Computed values

Li2SrGeS4 (#121), (100) surface plane, 9.8 Å film | SOGGA | ionization potential 6.37 eV
Ga2SSeTe (#9), (010) surface plane, 10.3 Å film | r²SCAN-L | ionization potential 5.30 eV